{"compound": "BaCdS₂", "space_group": "Pnma, no. 62", "method": "r2SCAN+rVV10", "root-mean-square displacement of Ba along one axis at 298 K [Å]": 0.104, "root-mean-square displacement of Cd along one axis at 298 K [Å]": 0.161, "root-mean-square displacement of S along one axis at 298 K [Å]": 0.111}
{"compound": "AlH₅Sr", "space_group": "Pbcm, no. 57", "method": "r²SCAN", "root-mean-square displacement of Sr along one axis at 298 K [Å]": 0.105, "root-mean-square displacement of Al along one axis at 298 K [Å]": 0.093, "root-mean-square displacement of H along one axis at 298 K [Å]": 0.162}
{"compound": "Ga₂Mg₂N₄Sr", "space_group": "Cm, no. 8", "method": "r²SCAN", "root-mean-square displacement of Sr along one axis at 298 K [Å]": 0.086, "root-mean-square displacement of Mg along one axis at 298 K [Å]": 0.072, "root-mean-square displacement of Ga along one axis at 298 K [Å]": 0.063, "root-mean-square displacement of N along one axis at 298 K [Å]": 0.072}
{"compound": "K6MnSe4", "space_group": "P63mc", "method": "r2SCAN+rVV10", "root-mean-square displacement of K along one axis at 298 K [Å]": 0.160, "root-mean-square displacement of Mn along one axis at 298 K [Å]": 0.123, "root-mean-square displacement of Se along one axis at 298 K [Å]": 0.135}
{"compound": "CaLa₂Te₄", "space_group": "I4̄2d, no. 122", "method": "r2SCAN+rVV10", "root-mean-square displacement of Ca along one axis at 298 K [Å]": 0.133, "root-mean-square displacement of La along one axis at 298 K [Å]": 0.099, "root-mean-square displacement of Te along one axis at 298 K [Å]": 0.100}
{"compound": "beta-lanthanum scandium borate", "method": "r²SCAN", "root-mean-square displacement of La along one axis at 298 K [Å]": 0.095, "root-mean-square displacement of Sc along one axis at 298 K [Å]": 0.074, "root-mean-square displacement of B along one axis at 298 K [Å]": 0.080, "root-mean-square displacement of O along one axis at 298 K [Å]": 0.103}
{"compound": "B2 PdSc", "method": "r²SCAN", "root-mean-square displacement of Sc along one axis at 298 K [Å]": 0.091, "root-mean-square displacement of Pd along one axis at 298 K [Å]": 0.122}
{"compound": "LiFe2F6", "space_group": "P42nm", "method": "r2SCAN+U", "root-mean-square displacement of Li along one axis at 298 K [Å]": 0.126, "root-mean-square displacement of Fe along one axis at 298 K [Å]": 0.083, "root-mean-square displacement of F along one axis at 298 K [Å]": 0.108}
{"compound": "La₃O₁₂Sb₅", "space_group": "I4̄3m, no. 217", "method": "r²SCAN", "root-mean-square displacement of La along one axis at 298 K [Å]": 0.084, "root-mean-square displacement of Sb along one axis at 298 K [Å]": 0.085, "root-mean-square displacement of O along one axis at 298 K [Å]": 0.101}
{"compound": "BeP₂N₄ (beryllium phosphorus nitride)", "space_group": "R3̄, no. 148", "method": "r²SCAN", "root-mean-square displacement of Be along one axis at 298 K [Å]": 0.066, "root-mean-square displacement of P along one axis at 298 K [Å]": 0.047, "root-mean-square displacement of N along one axis at 298 K [Å]": 0.059}
{"compound": "ClF₆Na₃Sn₂", "space_group": "R3̄c, no. 167", "method": "r²SCAN", "root-mean-square displacement of Na along one axis at 298 K [Å]": 0.144, "root-mean-square displacement of Sn along one axis at 298 K [Å]": 0.137, "root-mean-square displacement of Cl along one axis at 298 K [Å]": 0.195, "root-mean-square displacement of F along one axis at 298 K [Å]": 0.151}
{"compound": "GaLi₅S₄", "space_group": "P2₁/m, no. 11", "method": "r²SCAN", "root-mean-square displacement of Li along one axis at 298 K [Å]": 0.163, "root-mean-square displacement of Ga along one axis at 298 K [Å]": 0.105, "root-mean-square displacement of S along one axis at 298 K [Å]": 0.112}